Calculated properties

Within r²SCAN, LaCuO3 (R-3c) (-2.4% uniaxial strain along [0001]) is found to have an e-ph resistivity at 300 K (I ∥ ab) of 28.70 uOhm cm, an e-ph resistivity at 300 K (I ∥ c) of 27.55 uOhm cm, an e-ph coupling constant of 0.399 and a 300 K electron mean free path of 6.378 nm.
Al2Ga2N3P (Cm) was studied in HISS, where its hole effective mass (harmonic mean over directions) equals 0.353 m₀ and its energy of mixing ΔE_mix (reference states: Ga4N3P and Al4N3P, both in space group Cm) equals -30.02 meV per atom.
Within HSEsol+SOC, Mg2BeS3 (Cc) is found to have a theoretical direct gap E_g,dir of 4.443 eV.
CsKRb2Br4F4 (Amm2) was studied in r²SCAN, where its density ρ equals 3.740 g/cm3, its average nearest-neighbour interatomic distance equals 2.542 Å, its cell length a equals 5.769 Å, its unit-cell parameter b equals 5.769 Å, its unit-cell parameter c equals 19.70 Å and its mean bond length at the Cs site for 5-fold coordination equals 2.905 Å.